Relaxed structures from a DFT study of Au at the Σ3 (112)[1-10] symmetric tilt grain boundary in fcc Cu

They can include metastable forms and reference structures, such as a clean host or a free molecule. Learned potentials proposed many of the starting structures, and made any amorphous part.

A periodic cell (AuCu231), relaxed in r2SCAN with the first 20 atoms held:
232
Lattice="5.0567 6.1932 0 -5.0567 6.1932 0 0 0 42.5377" pbc="T T T"
Cu 0 0.061 0.922
Cu -1.264 4.151 0.874
Cu 1.264 4.15 0.874
Cu -2.528 6.254 0.922
Cu 0 6.254 0.922
Cu 2.528 6.254 0.922
Cu -1.264 10.344 0.874
Cu 1.264 10.344 0.874
Cu -2.529 3.63 40.982
Cu 0 3.63 40.982
Cu 2.529 3.63 40.982
Cu 0 9.823 40.982
Cu -3.793 5.758 41.424
Cu -1.264 5.758 41.424
Cu 1.264 5.758 41.424
Cu 3.793 5.758 41.424
Cu -1.264 1.926 42.401
Cu 1.264 1.926 42.401
Cu -1.264 8.119 42.401
Cu 1.264 8.119 42.401
Cu 0.002 2.33 2.023
Cu -2.527 8.523 2.024
Cu 0.002 8.523 2.023
Cu 2.53 8.523 2.023
Cu -3.791 6.583 2.957
Cu -1.263 6.583 2.957
Cu 1.266 6.583 2.957
Cu 3.794 6.583 2.957
Cu -2.525 4.498 3.233
Cu 0.003 4.498 3.233
Cu 2.532 4.498 3.233
Cu 0.003 10.691 3.233
Cu -1.261 2.539 4.207
Cu 1.267 2.539 4.207
Cu -1.261 8.732 4.207
Cu 1.267 8.732 4.207
Cu 0.002 0.491 5.028
Cu -2.526 6.685 5.028
Cu 0.002 6.684 5.028
Cu 2.53 6.684 5.028
Cu -1.263 4.62 5.55
Cu 1.265 4.62 5.55
Cu -1.263 10.813 5.551
Cu 1.266 10.813 5.551
Cu 0.001 2.587 6.392
Cu -2.527 8.781 6.393
Cu 0.001 8.78 6.393
Cu 2.53 8.78 6.392
Cu -3.793 6.71 7.153
Cu -1.264 6.71 7.153
Cu 1.264 6.71 7.153
Cu 3.793 6.71 7.153
Cu -2.53 4.65 7.796
Cu -0.001 4.651 7.795
Cu 2.527 4.651 7.796
Cu -0.002 10.844 7.795
Cu -1.266 2.597 8.576
Cu 1.263 2.598 8.577
Cu -1.266 8.791 8.576
Cu 1.263 8.791 8.576
Cu -0.003 0.531 9.314
Cu -2.531 6.724 9.315
Cu -0.002 6.724 9.315
Cu 2.526 6.724 9.314
Cu -3.797 4.665 10.005
Cu -1.267 4.664 10.005
Cu 1.261 4.665 10.007
Cu 3.789 4.664 10.006
Cu -0.004 2.606 10.762
Cu -2.532 8.799 10.763
Cu -0.003 8.799 10.762
Cu 2.525 8.799 10.761
Cu -3.798 6.736 11.491
Cu -1.267 6.737 11.492
Cu 1.261 6.736 11.492
Cu 3.787 6.736 11.492
Cu -2.534 4.674 12.196
Cu -0.005 4.674 12.2
Cu 2.523 4.674 12.202
Cu -0.006 10.867 12.2
Cu -1.27 2.614 12.953
Cu 1.258 2.614 12.953
Cu -1.268 8.807 12.954
Cu 1.26 8.807 12.953
Cu -0.008 0.553 13.674
Cu -2.535 6.747 13.671
Cu -0.005 6.746 13.674
Cu 2.522 6.745 13.677
Cu -3.798 4.683 14.38
Cu -1.272 4.683 14.38
Cu 1.257 4.683 14.389
Cu 3.786 4.683 14.388
Cu -0.012 2.622 15.154
Cu -2.536 8.818 15.15
Cu -0.003 8.815 15.154
Cu 2.521 8.814 15.156
Cu -3.801 6.758 15.85
Cu -1.272 6.759 15.85
Cu 1.257 6.758 15.859
Cu 3.784 6.759 15.86
Cu -2.537 4.685 16.556
Cu -0.016 4.693 16.558
Cu 2.52 4.694 16.568
Cu -0.001 10.886 16.558
Cu 1.238 2.633 17.349
Cu -1.257 8.825 17.35
Cu -1.278 2.625 17.381
Cu 1.259 8.818 17.381
Cu -0.008 0.58 18.028
Cu -2.538 6.742 18.013
Cu -0.011 6.773 18.028
Cu 2.519 6.775 18.035
Cu -3.793 4.671 18.728
Cu -1.283 4.671 18.728
Cu 1.22 4.722 18.724
Cu 3.818 4.721 18.724
Cu -0.076 2.653 19.706
Au -2.54 8.846 19.728
Cu 0.054 8.846 19.706
Cu 2.517 8.85 19.705
Cu -3.839 6.652 20.171
Cu -1.239 6.652 20.171
Cu 1.264 6.723 20.172
Cu 3.771 6.723 20.172
Cu -1.285 4.355 21.144
Cu 1.264 10.548 21.144
Cu 1.215 4.396 21.168
Cu -1.236 10.589 21.167
Cu -1.281 2.137 22.149
Cu 1.251 8.33 22.149
Cu -0.013 0.035 22.229
Cu 1.239 2.131 22.189
Cu -2.54 6.223 22.216
Cu -0.012 6.229 22.229
Cu 2.516 6.231 22.224
Cu -1.268 8.324 22.188
Cu -2.543 3.954 23.314
Cu -0.022 3.955 23.32
Cu 2.515 3.959 23.312
Cu -0.006 10.148 23.32
Cu -3.804 5.896 24.256
Cu -1.281 5.896 24.256
Cu 1.251 5.891 24.258
Cu 3.778 5.891 24.257
Cu -0.018 1.785 24.524
Cu -2.544 7.983 24.527
Cu -0.013 7.979 24.523
Cu 2.513 7.979 24.52
Cu -1.282 3.745 25.502
Cu 1.248 3.744 25.501
Cu -1.279 9.937 25.5
Cu 1.25 9.938 25.502
Cu -2.543 5.793 26.328
Cu -0.015 5.792 26.326
Cu 2.514 5.792 26.327
Cu -0.014 11.985 26.326
Cu -1.278 1.665 26.843
Cu 1.25 1.664 26.845
Cu -1.278 7.857 26.844
Cu 1.251 7.858 26.842
Cu -2.542 3.697 27.689
Cu -0.014 3.697 27.687
Cu 2.515 3.698 27.687
Cu -0.013 9.89 27.687
Cu 1.252 5.769 28.45
Cu 3.781 5.769 28.45
Cu -3.805 5.769 28.45
Cu -1.276 5.769 28.45
Cu -0.01 1.637 29.091
Cu -2.538 7.83 29.091
Cu -0.01 7.83 29.091
Cu 2.518 7.83 29.09
Cu -1.274 3.69 29.872
Cu 1.254 3.69 29.872
Cu -1.274 9.883 29.872
Cu 1.253 9.883 29.872
Cu -2.538 5.758 30.61
Cu -0.009 5.758 30.611
Cu 2.519 5.758 30.61
Cu -0.01 11.951 30.611
Cu -1.272 1.626 31.302
Cu 1.256 1.626 31.302
Cu -1.272 7.819 31.302
Cu 1.256 7.819 31.302
Cu -2.536 3.686 32.058
Cu -0.008 3.686 32.059
Cu 2.521 3.686 32.058
Cu -0.008 9.879 32.059
Cu -3.799 5.749 32.788
Cu -1.271 5.749 32.788
Cu 1.257 5.749 32.788
Cu 3.786 5.749 32.788
Cu -0.006 1.62 33.495
Cu -2.534 7.813 33.495
Cu -0.006 7.813 33.495
Cu 2.523 7.813 33.495
Cu -1.269 3.681 34.251
Cu 1.259 3.681 34.251
Cu -1.269 9.874 34.251
Cu 1.259 9.874 34.251
Cu -2.533 5.743 34.968
Cu -0.004 5.743 34.968
Cu 2.524 5.743 34.969
Cu -0.004 11.936 34.969
Cu -1.267 1.615 35.68
Cu 1.261 1.615 35.68
Cu -1.267 7.809 35.68
Cu 1.261 7.809 35.68
Cu -2.531 3.677 36.455
Cu -0.003 3.677 36.455
Cu 2.525 3.677 36.455
Cu -0.003 9.87 36.455
Cu -3.795 5.734 37.146
Cu -1.266 5.734 37.145
Cu 1.262 5.734 37.146
Cu 3.791 5.734 37.146
Cu -0.001 1.611 37.853
Cu -2.529 7.805 37.853
Cu -0.001 7.804 37.853
Cu 2.528 7.805 37.854
Cu -1.265 3.67 38.681
Cu 1.264 3.67 38.681
Cu -1.265 9.864 38.681
Cu 1.263 9.863 38.68
Cu -2.529 5.722 39.307
Cu 0 5.722 39.307
Cu 2.528 5.722 39.307
Cu 0 11.915 39.307
Cu -1.263 1.607 40.013
Cu 1.266 1.607 40.013
Cu -1.263 7.801 40.013
Cu 1.265 7.801 40.013

A periodic cell (AuCu231), relaxed in r2SCAN with the first 20 atoms held:
232
Lattice="5.0567 6.1932 0 -5.0567 6.1932 0 0 0 42.5377" pbc="T T T"
Cu 0 0.061 0.922
Cu -1.264 4.151 0.874
Cu 1.264 4.15 0.874
Cu -2.528 6.254 0.922
Cu 0 6.254 0.922
Cu 2.528 6.254 0.922
Cu -1.264 10.344 0.874
Cu 1.264 10.344 0.874
Cu -2.529 3.63 40.982
Cu 0 3.63 40.982
Cu 2.529 3.63 40.982
Cu 0 9.823 40.982
Cu -3.793 5.758 41.424
Cu -1.264 5.758 41.424
Cu 1.264 5.758 41.424
Cu 3.793 5.758 41.424
Cu -1.264 1.926 42.401
Cu 1.264 1.926 42.401
Cu -1.264 8.119 42.401
Cu 1.264 8.119 42.401
Cu 0.001 2.322 2.023
Cu -2.527 8.515 2.023
Cu 0.001 8.515 2.023
Cu 2.53 8.515 2.023
Cu -3.791 6.563 2.951
Cu -1.263 6.562 2.952
Cu 1.266 6.563 2.952
Cu 3.794 6.563 2.951
Cu -2.526 4.477 3.245
Cu 0.003 4.477 3.246
Cu 2.531 4.477 3.246
Cu 0.003 10.67 3.246
Cu -1.262 2.504 4.208
Cu 1.267 2.504 4.208
Cu -1.262 8.697 4.208
Cu 1.266 8.697 4.208
Cu 0.001 0.443 5.023
Cu -2.527 6.636 5.023
Cu 0.001 6.636 5.023
Cu 2.53 6.636 5.023
Cu -1.264 4.571 5.56
Cu 1.265 4.571 5.56
Cu -1.264 10.765 5.56
Cu 1.265 10.765 5.56
Cu 0 2.53 6.392
Cu -2.528 8.723 6.392
Cu 0 8.723 6.392
Cu 2.529 8.723 6.392
Cu -3.794 6.647 7.15
Cu -1.265 6.647 7.15
Cu 1.263 6.647 7.15
Cu 3.792 6.647 7.15
Cu -2.531 4.584 7.799
Cu -0.002 4.584 7.799
Cu 2.526 4.584 7.8
Cu -0.003 10.778 7.8
Cu -1.267 2.526 8.575
Cu 1.262 2.526 8.576
Cu -1.267 8.719 8.575
Cu 1.262 8.719 8.576
Cu -0.004 0.455 9.312
Cu -2.532 6.648 9.312
Cu -0.004 6.648 9.312
Cu 2.525 6.648 9.312
Cu -1.269 4.585 10.006
Cu 1.259 4.585 10.007
Cu -1.269 10.778 10.007
Cu 1.259 10.778 10.007
Cu -0.005 2.521 10.761
Cu -2.533 8.715 10.761
Cu -0.005 8.714 10.76
Cu 2.524 8.714 10.761
Cu -3.799 6.648 11.489
Cu -1.27 6.648 11.488
Cu 1.259 6.648 11.489
Cu 3.787 6.648 11.489
Cu -2.535 4.582 12.198
Cu -0.007 4.582 12.198
Cu 2.521 4.582 12.198
Cu -0.007 10.775 12.198
Cu -1.272 2.517 12.953
Cu 1.256 2.517 12.951
Cu -1.272 8.71 12.951
Cu 1.257 8.71 12.951
Cu -0.009 0.452 13.668
Cu -2.537 6.645 13.667
Cu -0.008 6.645 13.667
Cu 2.521 6.645 13.669
Cu -1.273 4.577 14.383
Cu 1.254 4.578 14.381
Cu -1.273 10.77 14.382
Cu 1.256 10.771 14.382
Cu -2.539 8.706 15.15
Cu -0.008 8.706 15.15
Cu -0.009 2.513 15.154
Cu 2.519 8.706 15.154
Cu -3.802 6.646 15.844
Cu -1.275 6.644 15.842
Cu 1.253 6.646 15.844
Cu 3.782 6.643 15.846
Cu -2.539 4.572 16.56
Cu -0.012 4.572 16.56
Cu 2.513 4.574 16.555
Cu -0.007 10.768 16.555
Cu -1.276 2.505 17.369
Cu 1.254 2.512 17.372
Cu -1.276 8.701 17.361
Cu 1.251 8.706 17.372
Cu -0.01 0.456 18.007
Cu -2.542 6.642 18.005
Cu -0.011 6.642 18.005
Cu 2.514 6.649 18.007
Cu -1.277 4.547 18.726
Cu 1.252 4.567 18.737
Cu -1.277 10.768 18.699
Cu 1.25 10.76 18.737
Cu -2.537 8.72 19.635
Cu -0.018 8.719 19.635
Cu -0.008 2.528 19.655
Cu 2.51 8.721 19.654
Cu -3.811 6.616 20.13
Cu -1.277 6.556 20.104
Cu 1.257 6.615 20.13
Cu 3.78 6.634 20.129
Cu -1.277 4.124 21.127
Cu 1.261 4.137 21.127
Cu 1.242 10.329 21.128
Cu -1.277 10.451 21.063
Cu -2.57 5.987 22.105
Cu 0.014 5.987 22.105
Cu 2.517 6.057 22.121
Cu -0.017 12.251 22.121
Au -1.28 8.185 22.212
Cu -1.281 1.961 22.307
Cu 1.187 1.959 22.306
Cu 1.309 8.15 22.31
Cu -2.536 3.884 23.343
Cu -0.023 3.885 23.342
Cu 2.486 3.935 23.354
Cu 0.011 10.128 23.354
Cu -3.803 5.942 24.189
Cu -1.279 5.933 24.181
Cu 1.245 5.942 24.189
Cu 3.778 5.943 24.189
Cu -0.016 1.81 24.672
Cu -2.55 8.011 24.695
Cu -0.007 8.011 24.695
Cu 2.515 8.003 24.672
Cu -1.278 3.835 25.533
Cu 1.244 3.837 25.536
Cu -1.279 10.033 25.532
Cu 1.256 10.03 25.536
Cu -2.539 5.903 26.3
Cu -0.016 5.903 26.3
Cu 2.514 5.901 26.299
Cu -0.012 12.094 26.299
Cu -1.276 1.765 26.925
Cu 1.25 1.765 26.927
Cu -1.276 7.961 26.931
Cu 1.254 7.959 26.927
Cu -2.539 3.812 27.715
Cu -0.013 3.812 27.715
Cu 2.515 3.812 27.714
Cu -0.011 10.005 27.714
Cu -3.803 5.874 28.452
Cu -1.275 5.874 28.454
Cu 1.253 5.874 28.452
Cu 3.782 5.874 28.451
Cu -0.009 1.737 29.138
Cu -2.538 7.93 29.139
Cu -0.008 7.93 29.139
Cu 2.519 7.93 29.138
Cu -1.273 3.79 29.895
Cu 1.255 3.79 29.894
Cu -1.273 9.983 29.893
Cu 1.255 9.983 29.894
Cu -2.537 5.848 30.624
Cu -0.007 5.848 30.624
Cu 2.521 5.849 30.623
Cu -0.008 12.042 30.623
Cu -1.271 1.712 31.331
Cu 1.257 1.712 31.332
Cu -1.271 7.905 31.331
Cu 1.257 7.905 31.332
Cu -2.535 3.766 32.077
Cu -0.007 3.766 32.077
Cu 2.522 3.766 32.076
Cu -0.007 9.96 32.077
Cu -3.799 5.823 32.802
Cu -1.27 5.823 32.802
Cu 1.259 5.823 32.802
Cu 3.787 5.823 32.802
Cu -0.005 1.688 33.515
Cu -2.533 7.881 33.514
Cu -0.005 7.881 33.514
Cu 2.524 7.881 33.515
Cu -1.269 3.742 34.266
Cu 1.26 3.742 34.266
Cu -1.269 9.936 34.266
Cu 1.26 9.936 34.266
Cu -2.532 5.798 34.98
Cu -0.004 5.798 34.98
Cu 2.525 5.798 34.98
Cu -0.004 11.991 34.98
Cu -1.267 1.665 35.692
Cu 1.261 1.665 35.692
Cu -1.267 7.858 35.692
Cu 1.262 7.858 35.692
Cu -2.531 3.719 36.467
Cu -0.002 3.719 36.467
Cu 2.526 3.719 36.467
Cu -0.002 9.912 36.467
Cu -3.794 5.771 37.153
Cu -1.266 5.771 37.153
Cu 1.263 5.771 37.153
Cu 3.791 5.771 37.153
Cu -0.001 1.642 37.859
Cu -2.529 7.835 37.86
Cu -0.001 7.835 37.859
Cu 2.528 7.835 37.859
Cu -1.265 3.692 38.689
Cu 1.264 3.692 38.689
Cu -1.264 9.885 38.689
Cu 1.264 9.885 38.689
Cu -2.528 5.74 39.309
Cu 0 5.74 39.309
Cu 2.528 5.74 39.309
Cu 0 11.933 39.309
Cu -1.263 1.616 40.015
Cu 1.266 1.617 40.015
Cu -1.263 7.81 40.015
Cu 1.265 7.81 40.015

A periodic cell (AuCu231), relaxed in r2SCAN with the first 20 atoms held:
232
Lattice="5.0567 6.1932 0 -5.0567 6.1932 0 0 0 42.5377" pbc="T T T"
Cu 0 0.061 0.922
Cu -1.264 4.151 0.874
Cu 1.264 4.15 0.874
Cu -2.528 6.254 0.922
Cu 0 6.254 0.922
Cu 2.528 6.254 0.922
Cu -1.264 10.344 0.874
Cu 1.264 10.344 0.874
Cu -2.529 3.63 40.982
Cu 0 3.63 40.982
Cu 2.529 3.63 40.982
Cu 0 9.823 40.982
Cu -3.793 5.758 41.424
Cu -1.264 5.758 41.424
Cu 1.264 5.758 41.424
Cu 3.793 5.758 41.424
Cu -1.264 1.926 42.401
Cu 1.264 1.926 42.401
Cu -1.264 8.119 42.401
Cu 1.264 8.119 42.401
Cu 0.001 2.328 2.023
Cu -2.527 8.521 2.023
Cu 0.001 8.521 2.023
Cu 2.529 8.521 2.023
Cu -3.792 6.577 2.955
Cu -1.263 6.577 2.955
Cu 1.265 6.578 2.956
Cu 3.794 6.577 2.955
Cu -2.526 4.493 3.237
Cu 0.003 4.492 3.236
Cu 2.531 4.492 3.236
Cu 0.003 10.685 3.235
Cu -1.262 2.529 4.207
Cu 1.266 2.529 4.207
Cu -1.262 8.723 4.207
Cu 1.266 8.723 4.207
Cu 0 0.478 5.027
Cu -2.528 6.671 5.027
Cu 0.001 6.672 5.027
Cu 2.529 6.671 5.027
Cu -1.265 4.607 5.552
Cu 1.264 4.607 5.553
Cu -1.264 10.8 5.552
Cu 1.264 10.801 5.553
Cu -0.001 2.572 6.392
Cu -2.529 8.765 6.392
Cu -0.001 8.765 6.393
Cu 2.528 8.765 6.392
Cu -3.795 6.694 7.152
Cu -1.266 6.694 7.152
Cu 1.262 6.694 7.152
Cu 3.791 6.694 7.153
Cu -2.532 4.633 7.796
Cu -0.004 4.633 7.796
Cu 2.525 4.633 7.796
Cu -0.004 10.826 7.796
Cu -1.268 2.579 8.577
Cu 1.26 2.579 8.576
Cu -1.268 8.772 8.576
Cu 1.26 8.772 8.577
Cu -0.005 0.512 9.314
Cu -2.533 6.705 9.313
Cu -0.005 6.705 9.314
Cu 2.523 6.705 9.314
Cu -1.27 4.644 10.005
Cu 1.258 4.644 10.005
Cu 3.787 4.644 10.005
Cu 1.258 10.837 10.005
Cu -0.006 2.584 10.763
Cu -2.535 8.777 10.762
Cu -0.006 8.778 10.762
Cu 2.522 8.777 10.763
Cu -3.8 6.714 11.491
Cu -1.272 6.714 11.49
Cu 1.256 6.715 11.491
Cu 3.785 6.714 11.491
Cu -2.537 4.651 12.198
Cu -0.01 4.651 12.197
Cu 2.52 4.651 12.197
Cu -0.009 10.844 12.198
Cu -1.274 2.59 12.956
Cu 1.254 2.59 12.954
Cu -1.274 8.783 12.954
Cu 1.255 8.783 12.955
Cu -0.01 0.528 13.672
Cu -2.539 6.721 13.671
Cu -0.011 6.721 13.671
Cu 2.518 6.721 13.672
Cu -3.803 4.657 14.382
Cu -1.276 4.656 14.382
Cu 1.252 4.656 14.38
Cu 3.782 4.656 14.381
Cu -0.013 2.595 15.158
Cu -2.54 8.788 15.156
Cu -0.012 8.788 15.158
Cu 2.517 8.788 15.16
Cu -3.805 6.732 15.848
Cu -1.278 6.732 15.848
Cu 1.251 6.731 15.849
Cu 3.78 6.731 15.849
Cu -2.542 4.661 16.557
Cu -0.016 4.662 16.553
Cu 2.515 4.662 16.55
Cu -0.011 10.855 16.554
Cu -1.278 2.602 17.386
Cu 1.25 2.603 17.38
Cu -1.279 8.797 17.381
Cu 1.249 8.796 17.385
Cu -0.012 0.553 18.01
Cu -2.543 6.744 18.009
Cu -0.017 6.746 18.01
Cu 2.514 6.749 18.011
Cu -3.808 4.664 18.719
Cu -1.279 4.664 18.719
Cu 1.25 4.673 18.705
Cu 3.777 4.673 18.706
Cu -0.013 2.648 19.684
Cu -2.544 8.84 19.675
Cu -0.019 8.842 19.685
Cu 2.513 8.843 19.692
Cu -3.805 6.695 20.128
Cu -1.282 6.696 20.128
Cu 1.246 6.718 20.128
Cu 3.78 6.718 20.129
Cu -1.281 4.349 21.117
Cu 1.243 4.376 21.087
Cu 1.249 10.541 21.118
Cu -1.275 10.568 21.088
Cu 1.236 2.138 22.019
Cu -1.275 8.331 22.02
Cu -1.282 2.119 22.106
Cu 1.244 8.311 22.107
Cu -0.016 0.02 22.18
Cu -2.546 6.205 22.186
Cu -0.017 6.213 22.18
Cu 2.512 6.227 22.17
Cu 2.509 3.991 23.221
Cu -2.547 3.906 23.282
Cu -0.006 3.912 23.27
Cu -0.032 10.104 23.271
Cu -3.847 5.794 24.214
Cu -1.249 5.795 24.214
Cu 1.253 5.871 24.214
Cu 3.766 5.871 24.213
Cu -0.081 1.761 24.515
Au -2.55 7.963 24.469
Cu 0.039 7.953 24.517
Cu 2.508 7.958 24.522
Cu -1.289 3.729 25.499
Cu 1.217 3.787 25.507
Cu 1.251 9.922 25.499
Cu -1.257 9.98 25.507
Cu -2.547 5.802 26.309
Cu -0.018 5.82 26.31
Cu 2.51 5.823 26.304
Cu -0.018 12.013 26.31
Cu -1.284 1.684 26.866
Cu 1.235 1.693 26.892
Cu -1.269 7.886 26.891
Cu 1.25 7.877 26.866
Cu -2.545 3.728 27.692
Cu -0.022 3.733 27.694
Cu 2.512 3.736 27.689
Cu -0.01 9.926 27.693
Cu -3.807 5.802 28.446
Cu -1.28 5.803 28.447
Cu 1.249 5.801 28.443
Cu 3.777 5.802 28.444
Cu -0.016 1.669 29.106
Cu -2.541 7.865 29.109
Cu -0.01 7.862 29.105
Cu 2.515 7.862 29.104
Cu -1.278 3.724 29.878
Cu 1.25 3.724 29.875
Cu -1.276 9.916 29.875
Cu 1.253 9.917 29.878
Cu -2.54 5.789 30.613
Cu -0.011 5.789 30.611
Cu 2.516 5.788 30.609
Cu -0.013 11.981 30.611
Cu -1.275 1.655 31.31
Cu 1.253 1.655 31.31
Cu -1.274 7.848 31.31
Cu 1.254 7.849 31.31
Cu -2.538 3.714 32.064
Cu -0.01 3.714 32.062
Cu 2.518 3.714 32.061
Cu -0.01 9.908 32.062
Cu -3.802 5.775 32.791
Cu -1.272 5.775 32.79
Cu 1.256 5.776 32.79
Cu 3.783 5.775 32.79
Cu -0.008 1.644 33.501
Cu -2.537 7.837 33.5
Cu -0.008 7.838 33.5
Cu 2.521 7.838 33.5
Cu -1.271 3.703 34.255
Cu 1.257 3.703 34.254
Cu -1.272 9.896 34.254
Cu 1.257 9.896 34.254
Cu -2.535 5.763 34.971
Cu -0.006 5.763 34.971
Cu 2.522 5.763 34.971
Cu -0.006 11.956 34.971
Cu -1.269 1.633 35.683
Cu 1.259 1.634 35.683
Cu -1.269 7.826 35.683
Cu 1.26 7.827 35.683
Cu -2.533 3.692 36.458
Cu -0.004 3.692 36.458
Cu 2.524 3.692 36.458
Cu -0.004 9.885 36.457
Cu -3.796 5.748 37.147
Cu -1.268 5.747 37.147
Cu 1.261 5.747 37.147
Cu 3.789 5.747 37.147
Cu -0.002 1.623 37.855
Cu -2.531 7.816 37.855
Cu -0.002 7.816 37.854
Cu 2.526 7.816 37.855
Cu -1.266 3.678 38.682
Cu 1.263 3.678 38.683
Cu -1.266 9.872 38.682
Cu 1.262 9.871 38.682
Cu -2.53 5.729 39.307
Cu -0.001 5.728 39.307
Cu 2.527 5.729 39.307
Cu -0.001 11.921 39.307
Cu -1.264 1.611 40.013
Cu 1.263 1.611 40.013
Cu -1.265 7.804 40.013
Cu 1.263 7.804 40.013
